Simulation summary

gaseous GeMe(OH)2, name: dihydroxo(methyl)germanium; PBE0-D3(BJ)//ωB97X-D3(BJ) (remark: not checked against measurements); first vertical ionization energy: 8.09 eV; adiabatic ionisation energy: 6.94 eV; EA (vertical): 1.00 eV; adiabatic electron affinity: 1.73 eV; vertical detachment energy (VDE) of the anion: 2.37 eV
gaseous WHF3, name: trifluorohydridotungsten; r2SCAN-D4//ωB97X-D3(BJ) (remark: not checked against measurements); first vertical ionization energy: 8.89 eV; adiabatic ionisation energy: 8.45 eV; EA (vertical): 0.30 eV